Computed values

We ran HISS on S substituting for Te (next to 1 Hg and 3 Mg) in MgHg3SeTe3 (R3m) (1 in 12) and found that its calculated widest gap near the Fermi level is 0.394 eV and its calculated gap between filled and empty levels is 0.394 eV.